Computed values

At the PBEsol level, TaRuFeIn (F-43m, #216) shows an incompressibility of 232 GPa.

According to HSE06, RuRh2Al3 (P-3m1, #164) has a near-Fermi-level density of states (DOS, window half-width ≈ 0.2 eV) of 0.163 states/eV per atom.

According to HSE06+D3, Ag2Bi2O2SSe (P4mm, #99) has a volume of 18.0 Å3/atom.

At the PBEsol level, CaNi4O8 (R-3m, #166) shows a near-Fermi-level density of states (DOS, window half-width ≈ 0.4 eV) of 0.627 states/eV per atom, a spin polarisation near the Fermi level of 34.06 % and a maximum atom-resolved spin moment of 1.157 μ_B.

According to CHGNet 0.3.0 (machine-learned potential), NiGaGe2O6 (R3, #146) has a stiffness matrix element C44 of 37.02 GPa, a ν (Hill average) of 0.355, a longitudinal sound speed in the polycrystalline material of 6.033 km/s, a polycrystalline transverse sound velocity of 2.857 km/s and a Debye temperature Θ_D from the average sound velocity of 437.6 K.

At the PBEsol+DMFT level, VPt2SSe5 (P3m1, #156) shows a maximum PM-phase persistent d-shell moment of 1.640 μ_B, an instantaneous d-shell moment (maximum over sites) of 2.243 μ_B and a mass enhancement factor of 2.682.

According to PBEsol, ordered PtSi0.25Ge0.75 (Pm, #6) ((100) in-plane biaxial strain of +2%) has a near-Fermi-level density of states (DOS, window half-width ≈ 0.2 eV) of 0.280 states/eV per atom, an E(ε) − E(0) of 8.132 meV atom⁻¹ and an average in-plane stress (σ_xx + σ_yy)/2 (tensile > 0) of 3.986 GPa.

At the r2SCAN level, ordered In0.75Ga0.25P (I-42m, #121) shows an incompressibility of 72 GPa.